Computed values

Within rev-vdW-DF2//r²SCAN+rVV10, an inhibitor layer of aniline (bound by aniline → C6H6N* + ½ H2) on pristine Co(0001) (1.47 nm² surface unit cell) (remark: r2SCAN+rVV10 missed its lab check on layers' densities and losses) is found to have a saturation coverage (until sites run out or further molecules gain over 1.2 eV less than the first) of 2.7 molecules per nm².

Within PBEsol on HSE06 geometries, Fe on In's site in bixbyite In2O3 (Ia-3) (charge +1, spin 2, on the In site with 6 O at a mean 2.19 Å, about C2 symmetry, nucleus: Fe with 6 O at 1.87 to 2.15 Å, part of the defect and with the most spin) (remark: transition-metal guests' couplings missed their lab check; the orbital term is left out, and may be large) is found to have an isotropic ⁵⁷Fe hyperfine coupling a of -11.8 MHz and an axial ⁵⁷Fe hyperfine coupling b (A∥ = a + 2b) of 3.22 MHz.

HfCl4 adsorbed on a full inhibitor layer of butanoic acid (bound by nPrCOOH + OH* → C4H7O2* + H2O; 3.4 per nm²) on amorphous SiO2 with 4.1 OH/nm² (1.45 nm² surface unit cell) was studied in ωB97M-V//r²SCAN+rVV10 (remark: not checked against measurements; one patch of a glass that a learned potential made; the slab has a lower form), where its molecular adsorption energy (negative if bound) equals -1.79 eV.

Within RPBE//rev-vdW-DF2, the reaction Ru(C2H5)Cp(CO)2* → Ru(cyclo[CCHCHCHCH])(C2H5)(CO)2* + H* on Ru(0001) precovered with 3.8 NH per nm² (1.59 nm² surface supercell) (remark: the barrier may be too high, as the path starts above the reactants' lowest state) is found to have an energy of the transition state relative to the gas-phase reactant of 0.87 eV and an energy of the transition state less that on the clean surface, both relative to the gas of 0.72 eV.

Ir on Si's site in α-Si3N4 (P31c) (on the 6c site with 4 N neighbours at a mean 1.74 Å) was studied in r²SCAN with HSE06 band edges (remark: spin-orbit coupling matters here, and is left out; less sure for a partly filled d or f shell; a charge may not be stable; the host's gap may be too narrow), where its transition level above valence band (-1/-2) equals 4.33 eV and its transition level below conduction band (-1/-2) equals 1.80 eV.

Within PBEsol on HSE06 geometries, Sn on Ga's site next to a vacancy of Ga in wurtzite GaN (P63mc) (charge -1, spin 1/2, about C1 symmetry, nucleus: Ga with 4 N at 1.92 to 1.95 Å, 1.93 Å from the atom with the most spin) is found to have a quadrupole coupling eQVzz/h of ⁶⁹Ga of -13.6 MHz and a net spin on the atom (in its Voronoi cell) of 0.000 electrons.

interstitial B in a stack of orthorhombic Hf0.5Zr0.5O2 between TiN(111) electrodes with 5.6 more O per nm² (1.6 Å from the electrode's outer plane at interface 1, 6.3×10¹³ per cm²) was studied in GGA-PBEsol (remark: one site in one model; the defect moves or rebonds away from this site; another form of the defect shifts it differently; the oxide holds a little charge at the Fermi level; only its sign was checked against measurements), where its shift of the electron barrier (positive if the effective work function rises) equals 0.10 eV.

L10 PdZn (P4/mmm) was studied in r²SCAN + Boltzmann transport with electron-phonon scattering (remark: this method missed its lab check), where its phonon-limited resistivity at 295 K (along a) equals 4.93 μΩ cm, its phonon-limited resistivity at 295 K (along c) equals 2.63 μΩ cm, its phonon-limited resistivity at 295 K (from the conductivity's mean over directions) equals 3.81 μΩ cm and its electron mean free path at 295 K, as ρλ over the phonon-limited resistivity equals 29.0 nm.